First-principles data

vdW-DF3-opt2 gives titanium niobium selenide (TiNbSe4) in #10 (biaxial ε∥ = +2%, (001) plane) a density of states within about 0.2 eV of the Fermi energy of 0.545 states/eV per atom, an E(ε) − E(0) of 7.509 meV/atom and an average in-plane stress (tensile positive) of 2.711 GPa. PBEsol+D3(BJ) predicts that Ca3BPO3 in P63/mmc has an atomic volume of 16 Å³/atom. DFT (PBEsol) gives Sr3Be3SbAs2H3 in R3 a mean clamped-ion dielectric constant of 9.356 and a directionally averaged long-wavelength refractive index of 3.059. DFT (PBEsol) predicts that K6O2Te in #162 (using the K6O2Se cell parameters) has a lowest Γ-point phonon frequency excluding acoustic modes (imaginary reported as negative) of -26.87 cm^-1. DFT (PBEsol) gives Cd2Sn2As2BiSb in #5 (under uniaxial strain of +2.4% in the [100] direction) an E(ε) − E(0) of 2.267 meV/atom and a uniaxial stress σ (positive in tension) of 0.977 GPa. DSH gives potassium aluminum phosphide (K3AlP2) in #72 (biaxially strained by +2.4% in the (001) plane, cell otherwise fixed) a calculated minimum direct energy gap of 1.829 eV. PET-OMat-S (machine-learned potential) gives MgY2Li in P4mm a GH of 15.50 GPa, a Hill-averaged Young's modulus of 40.03 GPa, an elastic stiffness c11 of 48.67 GPa, an elastic stiffness c12 of 19.32 GPa, an elastic stiffness c13 of 28.12 GPa and an elastic stiffness c33 of 39.04 GPa. PET-OMat-S (machine-learned potential) gives Rh2ZnAl intermetallic in #225 an atomic volume of 14 Å³/atom.